Computed values

Compound & Symmetry & System & Theory & net spin magnetization integrated over the cell [μB] & Highest spin moment of any atom [μB] \\
\hline
RuAgF6 (ruthenium silver fluoride) & P-31c & point defect O_{F}, 8.33% O doping & DFT (r2SCAN) & 5 & 1.779 \\